Calculations on Mo_S in free-standing monolayer 2H-WS2 with rev-vdW-DF2 (remark: a lower bound, as the guest's own compounds aren't counted; not checked against measurements) yield a formation energy when neutral (W-rich, with Mo from bcc Mo) of 4.38 eV and a formation energy when neutral (S-rich, with Mo from bcc Mo) of 5.62 eV. With r2SCAN+rVV10, we obtain for Cl substituting for S in an isolated 2H-MoS2 monolayer biaxially compressed by 2% (remark: a lower bound, as the guest's own compounds aren't counted; not checked against measurements) a formation energy when neutral (Mo-rich, with Cl from Cl2 gas) of -0.31 eV and a formation energy when neutral (S-rich, with Cl from Cl2 gas) of 1.06 eV. Calculations on Ni on Se's site in free-standing monolayer 2H-WSe2 with rev-vdW-DF2 (remark: a lower bound, as the guest's own compounds aren't counted; not checked against measurements) yield a formation energy when neutral (W-rich, with Ni from fcc Ni) of 2.28 eV and a formation energy when neutral (Se-rich, with Ni from fcc Ni) of 3.02 eV. With rev-vdW-DF2, we obtain for Mn_Mo in free-standing monolayer 2H-MoTe2 (remark: its spin or shape changed in this method; a lower bound, as the guest's own compounds aren't counted; not checked against measurements) a formation energy when neutral (Mo-rich, with Mn from α-Mn) of 1.05 eV and a formation energy when neutral (Te-rich, with Mn from α-Mn) of 0.51 eV.